We ran AM05 on SrMoS3 (space group #221) and found that its bulk elastic modulus is 97 GPa.

We ran DFT (PBEsol) on RbPbAs (space group #186) and found that its bulk elastic modulus is 23 GPa.

We ran PET-OMAD-S (machine-learned potential) on Sc2Au2Zn3 (space group C2/m) and found that its bulk elastic modulus is 104 GPa.

When La2AgSi (space group #225) is calculated with optB86b-vdW, the bulk elastic modulus is 63 GPa.